First-principles data

Cd<sub>3</sub>Hg<sub>4</sub>STe<sub>6</sub> [Cm]
functional: PET-MAD-S 1.6 (machine-learned potential)
bulk modulus: 40 GPa

Cu<sub>4</sub>SnSiTe<sub>6</sub> [Cm]
functional: HSE06
density of states within about 0.4 eV of the Fermi level: 0.067 states/eV per atom

Pd<sub>6</sub>Ag<sub>2</sub>Cu<sub>3</sub> [R-3m]
functional: PET-OMat-S (machine-learned potential)
elastic constant C44: 43.05 GPa
Poisson's ratio (Hill average): 0.340

Ga<sub>5</sub>AlN<sub>3</sub>Sb<sub>3</sub> [Cm]
functional: HSE06
volume: 18.3 Å³ per atom